Simulation summary

* Ag2Cu7 (No. 162): PET-OMat-S (machine-learned potential) formation energy per atom 0.08 eV/atom
* Pd2Cu3Ga8 (No. 65): PET-OMat-S (machine-learned potential) (remark: doubtful: it relaxed to a cell whose proportions differ from the given one's by over 8%) formation energy per atom -0.23 eV/atom
* Ta2Rh (No. 140): PET-OMAD-S (machine-learned potential) formation energy per atom -0.30 eV/atom
* In4Al3P5Sb2 (Cm): r²SCAN+D3(BJ)-ATM formation energy per atom -0.38 eV/atom
* In3P2O8 (No. 220): PBEsol formation energy per atom -1.93 eV/atom
* Hf3NbCN2 (No. 44): r2SCAN formation energy per atom -1.27 eV/atom
* Ti5Au2Al (No. 139): r2SCAN formation energy per atom -0.37 eV/atom
* SnGe2Si3N8 (Cc): HSE06 formation energy per atom -0.53 eV/atom